Simulation summary

## SrCaY4O8 (Amm2)
DFT-PBEsol results
atomic volume: 14 Å³ per atom

## YRh2Sn (I4/mmm)
DFT (LDA) results
average DOS within approximately ±0.2 eV of the Fermi level: 0.440 states/eV per atom
average electron speed at the Fermi level: 5.017 10⁵ m/s

## monoclinic Mg2CdHgSe4 (Cm, monoclinic)
r2SCAN+D4 results
remark: doubtful: it includes the strain energy of another functional's geometry
ΔH_mix relative to Cd3HgSe4 (R3m) and Mg3HgSe4 (R3m): 1.956 meV per atom

## Bi3Sb2Te2 (C2/m), (110) surface, 8.5 Å film
BEEF-vdW results
calculated E_g: 0.0 eV

## tetragonal SrBe2P2 (I4/mmm, tetragonal)
hybrid DFT (HSE06) results
calculated maximum gap around the Fermi energy: 1.322 eV
calculated E_LUMO − E_HOMO: 1.322 eV

## triclinic AlIn5Ga6O18 (P1, triclinic)
hybrid DFT (HSE06) results
median optical transition energy: 10.88 eV

## AgIn3P2Se2 (P-4m2), Tl substituting for In (next to 4 P), 1 in 12
optB88-vdW results
remark: doubtful: it includes the strain energy of another functional's geometry
substitutional energy: 1.0 eV

## Zr5Pb3P (P63/mcm), O substituting for P, 1 in 4
SevenNet-0 (machine-learned potential) results
substitutional energy: -1.1 eV

## tetragonal Na2CdSiSe4 (I-4, tetragonal), (100) surface, film 16.7 angstroms in thickness
DFT-PBEsol results
calculated E_g: 1.9 eV

## monoclinic Bi3SbSTe5 (Cm, monoclinic), neutral Bi-on-Te antisite (site 2 of 5), supercell size: 30 atoms
r2SCAN+D3(BJ) results
remark: doubtful: the moment doesn't fit the electron count, so bands are partly filled on this k-mesh
calculated maximum gap around the Fermi energy: 0.701 eV
calculated E_LUMO − E_HOMO: 0.000 eV

## tetragonal SrCu2SiS4 (I-42m, tetragonal), (100) surface, film 12.3 angstroms in thickness
r2SCAN+SOC results
remark: doubtful: it includes the strain energy of another functional's geometry
surface energy σ: 0.4 J/m²

## MnFe3Se4 (P-42m), In substituting for Mn, 1 in 4
rev-vdW-DF2 results
average DOS within approximately ±0.4 eV of the Fermi level: 0.941 states/eV per atom
DOS spin polarization near E_F: -25.71 %
cell spin magnetic moment: 3.412 Bohr magnetons
largest on-site spin moment: 2.492 Bohr magnetons

## GeS2 (I-42d), Li substituting for Ge, 1 in 10
DFT-PBEsol results
cell spin magnetic moment: 3 Bohr magnetons
largest on-site spin moment: 0.271 Bohr magnetons

## Ag2AlBS4 (C2)
DSH results
threshold energy for strong absorption (10 per micrometer): 4.548 eV
spectral reflectance at 589 nm: 18.83 %
589 nm refractive index: 2.533
optical constant k at λ = 589 nm: 0.000
193 nm refractive index: 2.917
optical constant k at λ = 193 nm: 1.585

## cubic Ni2SiO4 (nickel(II) orthosilicate) (Fd-3m, cubic), Au-for-Ni substitution, 1 out of 16
DFT (r2SCAN) results
cell spin magnetic moment: 31 Bohr magnetons
largest on-site spin moment: 1.687 Bohr magnetons

## trigonal In3Ga5Se5S3 (P3m1, trigonal), neutral S-on-Se antisite (site 2 of 5), 64-site supercell, all Δμ = 0 relative to the elemental phases
DFT (LDA) results
remark: doubtful: it includes the strain energy of another functional's geometry
formation enthalpy: -0.2 eV